DFT-HSE06 predicts that a •N≡Ga3 dangling bond with the N replaced by O, near the interface of SiO2 on polar-face Al0.25Ga0.75N (1.1 Å deep in Al0.25Ga0.75N, interface 2, N-face (000-1) Al0.25Ga0.75N/SiO2) (remark: one site in one model) has a length of the O atom's shortest bond, to Ga (charge state 0) of 1.887 Å and an intrinsic atomic orbital (IAO) charge of the O atom (charge state 0) of -0.73 e.